Simulation summary

- dissociation of adsorbed N2O to adsorbed NO and N on Mo(110) with 2.3 preadsorbed acetylacetonate ligands per nm², 1.75 nm² cell, acac: acetylacetonate: rev-vdW-DF2 (remark: this method missed its lab check on clean surfaces' barriers; the layer has a lower arrangement that the search missed; the barrier may be too high, as the path starts above the reactants' lowest state; the layer rearranges into a higher form than its reference, and a lower one may exist; the clean surface's cell may differ in width; the clean surface's value is doubtful) ΔΔE_TS (covered − clean, each vs. gas phase) 0.36 eV